Simulation summary

At the DFT-r2SCAN level, a neutral vacant Rh site (VRh) in BaCaRh2Ge2 (space group P4mm) (24-atom supercell) shows a mean outward relaxation of the nearest neighbours around the defect of -0.215 Å and a largest displacement of a host atom of 0.272 Å.

According to DFT-r2SCAN, a neutral vacant Al site (VAl) in Nb2RhAl3 (space group P63/mmc) (36-atom supercell) has a mean outward relaxation of the nearest neighbours around the defect of -0.038 Å and a largest displacement of a host atom of 0.200 Å.

At the DFT-r2SCAN level, a neutral vacant Si site (VSi) (site 2 of 5) in ordered Sn0.375Si0.625 (space group Pm) (32-atom supercell) shows a mean outward relaxation of the nearest neighbours around the defect of -0.573 Å and a largest displacement of a host atom of 2.045 Å.

At the DFT-r2SCAN level, neutral C on the Si site (CSi) (site 1 of 7) in ordered Ge1.5Si3.5C (space group P3m1) (48-atom supercell) shows a mean outward relaxation of the nearest neighbours around the defect of -0.268 Å and a largest displacement of a host atom of 0.372 Å.

At the DFT-r2SCAN level, neutral Nb on the Fe site (NbFe) in NbFe2Pd (space group P4/mmm) (32-atom supercell) shows a mean outward relaxation of the nearest neighbours around the defect of 0.067 Å and a largest displacement of a host atom of 0.105 Å.

According to DFT-r2SCAN, a neutral Ru vacancy in CaRuGa2 (space group R-3m) (32-atom cell) has a mean outward relaxation of the nearest neighbours around the defect of -0.042 Å and a largest displacement of a host atom of 0.075 Å.

According to DFT-r2SCAN, a neutral vacant Mg site (VMg) in Ba2SrMgO (space group P4/mmm) (30-atom supercell) has a mean outward relaxation of the nearest neighbours around the defect of 0.010 Å and a largest displacement of a host atom of 0.029 Å.

At the DFT-r2SCAN level, a neutral Sr vacancy in Sr2Zr2Sb2OF2 (space group I4/mmm) (36-atom cell) shows a mean outward relaxation of the nearest neighbours around the defect of 0.292 Å and a largest displacement of a host atom of 0.297 Å.

According to DFT-r2SCAN, neutral Ga on the La site (GaLa) in La2GaSb4 (space group P-4m2) (28-atom supercell) has a mean outward relaxation of the nearest neighbours around the defect of -0.024 Å and a largest displacement of a host atom of 0.127 Å.

According to DFT-r2SCAN, neutral Ga on the Co site (GaCo) in Mg2Co3Ga (space group R-3m) (24-atom supercell) has a mean outward relaxation of the nearest neighbours around the defect of 0.045 Å and a largest displacement of a host atom of 0.096 Å.

According to DFT-r2SCAN, a neutral vacant Fe site (VFe) in Ta3W2Fe (space group P4/mmm) (24-atom supercell) has a mean outward relaxation of the nearest neighbours around the defect of -0.037 Å and a largest displacement of a host atom of 0.037 Å.

At the DFT-r2SCAN level, neutral Sb on the Zr site (SbZr) (site 1 of 2) in Zr3Pt4Sb4 (space group I-42m) (33-atom supercell) shows a mean outward relaxation of the nearest neighbours around the defect of -0.007 Å and a largest displacement of a host atom of 0.129 Å.